Simulation summary

compound	system	method	remark	result
wurtzite AlN	C–C complex (C_N–C_N), charge +1, spin 1/2, about Cs symmetry, nucleus: N with 4 Al at 1.86 to 1.90 Å, 3.16 Å from the atom with the most spin, mean of 2 alike	DD-PBE0 on HSE06 geometries	this charge is never the stable one	¹⁴N isotropic hyperfine coupling constant 4.49 MHz; ¹⁴N dipolar HFCC A_dip (A∥ = A_iso + 2A_dip) 1.33 MHz; ¹⁴N nuclear quadrupole coupling constant -0.32 MHz; ∫(ρ↑ − ρ↓) dV over the atom's Voronoi cell 0.023 electrons
wurtzite GaN	Cd–Cd complex (Cd_Ga–Cd_Ga), charge +1, spin 3/2, about C1 symmetry, nucleus: N with 2 Ga at 1.90 to 1.91 Å and 2 Cd at 2.14 to 2.17 Å, with the most spin	HSE	-	¹⁴N isotropic hyperfine coupling constant 5.84 MHz; ¹⁴N dipolar HFCC A_dip (A∥ = A_iso + 2A_dip) 8.12 MHz; ¹⁴N nuclear quadrupole coupling constant 3.51 MHz; ηQ 0.28; ∫(ρ↑ − ρ↓) dV over the atom's Voronoi cell 0.566 electrons; s-orbital spin population in the atom's PAW sphere 0.014 electrons
c-BN	Co at the B position, charge 0, spin 1, about Cs symmetry, nucleus: N with 3 B at 1.51 to 1.53 Å and 1 Co at 1.79 Å, 1.79 Å from the atom with the most spin	r²SCAN on HSE06 geometries	in a test radical the isotropic part was over 25% off the all-electron value	¹⁴N isotropic hyperfine coupling constant 5.18 MHz; ¹⁴N dipolar HFCC A_dip (A∥ = A_iso + 2A_dip) 3.30 MHz